Computed values

amorphous In-Ga-Zn oxide (In:Ga:Zn = 1:2:1), Ga atom (bonded to 4 O; 3.74 Å from the defect) at interstitial H (charge -1; as H on metal; nearest metals Zn at 1.6 Å, Ga at 1.8 Å, In at 3.1 Å, Ga at 3.2 Å and Ga at 3.2 Å) / DFT (r2SCAN) (remark: not checked against measurements; a learned potential made the glass; usually not the lowest form at this charge; without the cell's charged background, about 0.2 eV higher per unit of positive charge; with the core hole its sign may differ) / initial-state Ga 1s binding-energy shift (relative to its element's mean in the defect-free film): 0.13 eV / initial-state Ga 1s binding-energy shift (relative to the same atom without the defect): 0.08 eV
InGaZnO4 (amorphous, low density, 4.75 g/cm³), Ga atom (neighbours O at 1.84, 1.88 and 1.92 Å; H at 1.53 Å; nearest metal In at 2.99 Å; 1.53 Å from the defect) at an O vacancy holding one H (charge -1; as H on metal; the missing O was bonded to 1 In, 1 Ga and 1 Zn; nearest metals In at 2.0 Å, Zn at 2.0 Å, Ga at 2.0 Å, Ga at 3.0 Å and Zn at 3.7 Å) / DFT (r2SCAN) (remark: not checked against measurements; a learned potential made the glass; it may ionize in a larger cell; metals trap two of the electrons, and in HSE06 such forms are almost never as stable as charge +1; without the cell's charged background, about 0.2 eV higher per unit of positive charge; with the core hole its sign may differ) / initial-state Ga 1s binding-energy shift (relative to its element's mean in the defect-free film): -0.10 eV / initial-state Ga 1s binding-energy shift (relative to the same atom without the defect): -0.20 eV
Ga2O3 with an amorphous structure, Ga atom (bonded to 4 O; 3.79 Å from the defect) at an O vacancy (charge +2; the missing O was bonded to 2 Ga; nearest metals Ga at 2.4 Å, Ga at 2.7 Å, Ga at 3.0 Å, Ga at 3.3 Å and Ga at 3.5 Å) / DFT (r2SCAN) (remark: not checked against measurements; a learned potential made the glass; without the cell's charged background, about 0.2 eV higher per unit of positive charge; with the core hole its sign may differ) / initial-state Ga 1s binding-energy shift (relative to its element's mean in the defect-free film): 0.24 eV / initial-state Ga 1s binding-energy shift (relative to the same atom without the defect): 0.12 eV
amorphous oxide with a metal composition of In:Ga:Zn = 4:1:1, Ga atom (bonded to 5 O; 3.33 Å from the defect) at interstitial H (charge -1; as H on metal; nearest metals Zn at 1.8 Å, In at 1.8 Å, In at 2.8 Å, Ga at 2.9 Å and In at 3.0 Å) / DFT (r2SCAN) (remark: not checked against measurements; a learned potential made the glass; usually not the lowest form at this charge; without the cell's charged background, about 0.2 eV higher per unit of positive charge; with the core hole its sign may differ) / initial-state Ga 1s binding-energy shift (relative to its element's mean in the defect-free film): -0.23 eV / initial-state Ga 1s binding-energy shift (relative to the same atom without the defect): -0.11 eV
amorphous indium gallium oxide with an atomic In:Ga ratio of 1:5, Ga atom (with a share of the trapped electrons; neighbours O at 1.91, 1.92 and 1.93 Å; nearest metal Ga at 2.46 Å; 1.52 Å from the defect) at an O vacancy (charge 0; the missing O was bonded to 3 Ga; nearest metals Ga at 1.5 Å, Ga at 1.6 Å, Ga at 2.2 Å, Ga at 3.5 Å and Ga at 3.9 Å) / DFT (r2SCAN) (remark: not checked against measurements; a learned potential made the glass; with the core hole its sign may differ) / initial-state Ga 1s binding-energy shift (relative to its element's mean in the defect-free film): -0.17 eV / initial-state Ga 1s binding-energy shift (relative to the same atom without the defect): 0.09 eV
amorphous oxide with a metal composition of In:Ga:Zn = 3:2:1, Ga atom (neighbours O at 1.81, 1.85, 1.90 and 1.90 Å; nearest metal In at 2.95 Å; 3.76 Å from the defect) at an O vacancy (charge +2; the missing O was bonded to 2 In and 2 Ga; nearest metals In at 2.2 Å, Ga at 2.2 Å, Ga at 2.3 Å, In at 2.4 Å and In at 3.0 Å) / DFT (r2SCAN) (remark: not checked against measurements; a learned potential made the glass; includes a lasting rearrangement of the glass; without the cell's charged background, about 0.2 eV higher per unit of positive charge; with the core hole its sign may differ) / initial-state Ga 1s binding-energy shift (relative to its element's mean in the defect-free film): 0.79 eV / initial-state Ga 1s binding-energy shift (relative to the same atom without the defect): 0.49 eV
amorphous indium gallium oxide with an atomic In:Ga ratio of 1:1, Ga atom (bonded to 4 O; to 5 O without the defect; 2.38 Å from the defect) at interstitial H (charge +1; as a hydroxyl; nearest metals Ga at 2.4 Å, In at 2.7 Å, In at 2.8 Å, Ga at 3.1 Å and Ga at 3.3 Å) / DFT (r2SCAN) (remark: not checked against measurements; a learned potential made the glass; without the cell's charged background, about 0.2 eV higher per unit of positive charge; with the core hole its sign may differ) / initial-state Ga 1s binding-energy shift (relative to its element's mean in the defect-free film): 0.02 eV / initial-state Ga 1s binding-energy shift (relative to the same atom without the defect): 0.30 eV
amorphous oxide with a metal composition of In:Ga:Zn = 2:3:1, Ga atom (bonded to 4 O; 3.48 Å from the defect) at an O vacancy (charge +2; the missing O was bonded to 1 In and 2 Ga; nearest metals In at 2.1 Å, Ga at 2.3 Å, Ga at 2.5 Å, Ga at 2.6 Å and Ga at 3.5 Å) / DFT (r2SCAN) (remark: not checked against measurements; a learned potential made the glass; without the cell's charged background, about 0.2 eV higher per unit of positive charge; with the core hole its sign may differ) / initial-state Ga 1s binding-energy shift (relative to its element's mean in the defect-free film): 0.20 eV / initial-state Ga 1s binding-energy shift (relative to the same atom without the defect): -0.10 eV
amorphous oxide with a metal composition of In:Ga:Zn = 1:1:2, Ga atom (bonded to 4 O; 3.53 Å from the defect) at interstitial H (charge -1; as H on metal; nearest metals Zn at 1.7 Å, Zn at 1.8 Å, Ga at 2.2 Å, Zn at 2.9 Å and Zn at 3.1 Å) / DFT (r2SCAN) (remark: not checked against measurements; a learned potential made the glass; usually not the lowest form at this charge; includes a lasting rearrangement of the glass; without the cell's charged background, about 0.2 eV higher per unit of positive charge; with the core hole its sign may differ) / initial-state Ga 1s binding-energy shift (relative to its element's mean in the defect-free film): -0.38 eV / initial-state Ga 1s binding-energy shift (relative to the same atom without the defect): 0.04 eV
amorphous oxide with a metal composition of In:Ga:Zn = 1:1:4, Ga atom (bonded to 5 O; 3.54 Å from the defect) at interstitial H (charge -1; as H on metal; nearest metals Ga at 1.6 Å, In at 2.2 Å, Zn at 2.5 Å, In at 3.4 Å and Ga at 3.5 Å) / DFT (r2SCAN) (remark: not checked against measurements; a learned potential made the glass; usually not the lowest form at this charge; includes a lasting rearrangement of the glass; without the cell's charged background, about 0.2 eV higher per unit of positive charge; with the core hole its sign may differ) / initial-state Ga 1s binding-energy shift (relative to its element's mean in the defect-free film): -0.02 eV / initial-state Ga 1s binding-energy shift (relative to the same atom without the defect): 0.01 eV
amorphous oxide with a metal composition of In:Ga:Zn = 10:1:1, Ga atom (bonded to 4 O; to 5 O without the defect; 2.37 Å from the defect) at an O vacancy holding one H (charge +1; as H on metal; the missing O was bonded to 2 In, 1 Ga and 1 Zn; nearest metals In at 2.1 Å, Zn at 2.2 Å, In at 2.2 Å, Ga at 2.4 Å and In at 3.6 Å) / DFT (r2SCAN) (remark: not checked against measurements; a learned potential made the glass; without the cell's charged background, about 0.2 eV higher per unit of positive charge; with the core hole its sign may differ) / initial-state Ga 1s binding-energy shift (relative to its element's mean in the defect-free film): 0.19 eV / initial-state Ga 1s binding-energy shift (relative to the same atom without the defect): 0.31 eV
amorphous indium gallium oxide with an atomic In:Ga ratio of 1:2, Ga atom (bonded to 5 O; to 6 O without the defect; 2.40 Å from the defect) at an O vacancy holding one H (charge -1; as H on metal; the missing O was bonded to 1 In and 3 Ga; nearest metals In at 2.0 Å, Ga at 2.1 Å, Ga at 2.2 Å, Ga at 2.4 Å and Ga at 3.2 Å) / DFT (r2SCAN) (remark: not checked against measurements; a learned potential made the glass; metals trap two of the electrons, and in HSE06 such forms are almost never as stable as charge +1; without the cell's charged background, about 0.2 eV higher per unit of positive charge; with the core hole its sign may differ) / initial-state Ga 1s binding-energy shift (relative to its element's mean in the defect-free film): 0.17 eV / initial-state Ga 1s binding-energy shift (relative to the same atom without the defect): 0.11 eV
amorphous In-Ga-Zn oxide (In:Ga:Zn = 1:3:6), Ga atom (bonded to 4 O; 2.98 Å from the defect) at an O vacancy holding two H (charge +2; as one H on metal and a hydroxyl; the missing O was bonded to 1 Ga and 3 Zn; nearest metals Ga at 1.8 Å, Zn at 2.1 Å, Zn at 2.3 Å, Zn at 2.8 Å and Zn at 3.3 Å) / DFT (r2SCAN) (remark: not checked against measurements; a learned potential made the glass; the structure isn't a minimum in HSE06; without the cell's charged background, about 0.2 eV higher per unit of positive charge; with the core hole its sign may differ) / initial-state Ga 1s binding-energy shift (relative to its element's mean in the defect-free film): -0.27 eV / initial-state Ga 1s binding-energy shift (relative to the same atom without the defect): 0.04 eV
amorphous oxide with a metal composition of In:Ga:Zn = 1:4:1, Ga atom (bonded to 4 O; to 5 O without the defect; 3.41 Å from the defect) at an O vacancy holding one H (charge +1; as H on metal; the missing O was bonded to 1 In and 2 Ga; nearest metals Ga at 1.7 Å, Ga at 1.9 Å, In at 2.2 Å, Ga at 3.4 Å and In at 3.4 Å) / DFT (r2SCAN) (remark: not checked against measurements; a learned potential made the glass; without the cell's charged background, about 0.2 eV higher per unit of positive charge; with the core hole its sign may differ) / initial-state Ga 1s binding-energy shift (relative to its element's mean in the defect-free film): -0.17 eV / initial-state Ga 1s binding-energy shift (relative to the same atom without the defect): 0.31 eV
amorphous oxide with a metal composition of In:Ga:Zn = 3:1:2, Ga atom (bonded to 5 O; 2.67 Å from the defect) at interstitial H (charge +1; as a hydroxyl; nearest metals In at 2.5 Å, Zn at 2.5 Å, Zn at 2.5 Å, Ga at 2.7 Å and Ga at 3.0 Å) / DFT (r2SCAN) (remark: not checked against measurements; a learned potential made the glass; without the cell's charged background, about 0.2 eV higher per unit of positive charge; with the core hole its sign may differ) / initial-state Ga 1s binding-energy shift (relative to its element's mean in the defect-free film): 0.49 eV / initial-state Ga 1s binding-energy shift (relative to the same atom without the defect): 0.30 eV
amorphous In-Ga-Zn oxide (In:Ga:Zn = 3:1:1), Ga atom (neighbours O at 1.84, 1.88 and 1.89 Å; H at 1.59 Å; nearest metal Ga at 2.88 Å; 1.59 Å from the defect) at an O vacancy holding one H (charge -1; as H on metal; the missing O was bonded to 2 In and 1 Ga; nearest metals Ga at 1.9 Å, In at 2.2 Å, In at 2.5 Å, In at 3.5 Å and In at 3.7 Å) / DFT (r2SCAN) (remark: not checked against measurements; a learned potential made the glass; it may ionize in a larger cell; metals trap two of the electrons, and in HSE06 such forms are almost never as stable as charge +1; without the cell's charged background, about 0.2 eV higher per unit of positive charge; with the core hole its sign may differ) / initial-state Ga 1s binding-energy shift (relative to its element's mean in the defect-free film): 0.40 eV / initial-state Ga 1s binding-energy shift (relative to the same atom without the defect): 0.08 eV
amorphous In-Ga oxide (In:Ga = 3:1), Ga atom (bonded to 5 O; 2.57 Å from the defect) at interstitial H (charge +1; as a hydroxyl; nearest metals In at 2.4 Å, Ga at 2.6 Å, In at 2.7 Å, In at 2.9 Å and Ga at 3.2 Å) / DFT (r2SCAN) (remark: not checked against measurements; a learned potential made the glass; without the cell's charged background, about 0.2 eV higher per unit of positive charge; with the core hole its sign may differ) / initial-state Ga 1s binding-energy shift (relative to its element's mean in the defect-free film): 0.54 eV / initial-state Ga 1s binding-energy shift (relative to the same atom without the defect): 0.29 eV
amorphous oxide with a metal composition of In:Ga:Zn = 2:2:1, Ga atom (bonded to 4 O; 3.59 Å from the defect) at interstitial H (charge +1; as a hydroxyl; nearest metals Ga at 2.3 Å, Zn at 2.5 Å, Zn at 2.9 Å, In at 3.0 Å and In at 3.1 Å) / DFT (r2SCAN) (remark: not checked against measurements; a learned potential made the glass; without the cell's charged background, about 0.2 eV higher per unit of positive charge; with the core hole its sign may differ) / initial-state Ga 1s binding-energy shift (relative to its element's mean in the defect-free film): 0.14 eV / initial-state Ga 1s binding-energy shift (relative to the same atom without the defect): 0.02 eV
amorphous oxide with a metal composition of In:Ga:Zn = 5:1:3, Ga atom (neighbours O at 1.81, 1.83, 1.83 and 1.92 Å; nearest metal Zn at 3.24 Å; 2.41 Å from the defect) at interstitial H (charge +1; as a hydroxyl; nearest metals Zn at 2.2 Å, Ga at 2.4 Å, In at 2.5 Å, In at 2.8 Å and In at 2.9 Å) / DFT (r2SCAN) (remark: not checked against measurements; a learned potential made the glass; without the cell's charged background, about 0.2 eV higher per unit of positive charge; with the core hole its sign may differ) / initial-state Ga 1s binding-energy shift (relative to its element's mean in the defect-free film): -0.13 eV / initial-state Ga 1s binding-energy shift (relative to the same atom without the defect): 0.41 eV